amorphous Si$_{2}$N$_{2}$O with one added Rh atom, charge q = 0, average of all cells by PBEsol on r2SCAN geometries (remark: not checked against measurements; a learned potential made the glass; the guest binds to a flaw of the glass in some cells; a lower path may be missing) -> E$_{m}$ for migration 10 Å away from the lowest-energy site 2.30 eV
amorphous Zn$_{2}$SiO$_{4}$ with one added Mg atom, charge q = +2, average of all cells by DD-PBE0 on r2SCAN geometries (remark: not checked against measurements; a learned potential made the glass) -> E$_{m}$ for migration 10 Å away from the lowest-energy site 2.07 eV
amorphous Hf$_{2}$Si$_{2}$O$_{5}$N$_{2}$ with one added Ru atom, charge q = +1, average of all cells by r2SCAN+rVV10 on r2SCAN geometries (remark: not checked against measurements; a learned potential made the glass; a lower path may be missing; an electronic state is unsure) -> E$_{m}$ for migration 10 Å away from the lowest-energy site 2.30 eV
amorphous HfAl$_{2}$O$_{5}$ with one added Ti atom, charge q = +4, average of all cells by r2SCAN meta-GGA (remark: not checked against measurements; a learned potential made the glass; a lower path may be missing) -> E$_{m}$ for migration 10 Å away from the lowest-energy site 4.95 eV